With GGA-PBEsol, we obtain for orthorhombic MoIr5RhGa [#47] a near-Fermi-level density of states (DOS, window half-width ≈ 0.4 eV) of 0.643 states/eV per atom, a Voigt–Reuss–Hill shear modulus of 174.2 GPa, a polycrystalline Young's modulus (Hill) of 443.4 GPa, a frequency of the highest optical mode at Γ in the computed cell of 212.4 cm^-1, an enthalpy of mixing ΔH_mix from the P4/mmm end members MoRh6Ga and MoIr6Ga of -6.387 meV per atom and a Poisson's ratio (Voigt–Reuss–Hill average) of 0.273.
With GGA-PBEsol, we obtain for a neutral Pd-on-Sc antisite in tetragonal ScPd4CuGa2 [#123] (supercell size: 32 atoms) a near-Fermi-level density of states (DOS, window half-width ≈ 0.4 eV) of 0.459 states/eV per atom.
With r²SCAN+SOC, we obtain for monoclinic Ca3Pt2Ge3 [#11] a near-Fermi-level density of states (DOS, window half-width ≈ 0.4 eV) of 0.464 states/eV per atom.
Calculations on a neutral vacancy on the C sublattice (next to 1 Mo, 1 Nb and 4 Ti) in rhombohedral Ti6NbMoC4 [#160] (supercell size: 24 atoms) with r²SCAN yield a near-Fermi-level density of states (DOS, window half-width ≈ 0.4 eV) of 0.715 states/eV per atom.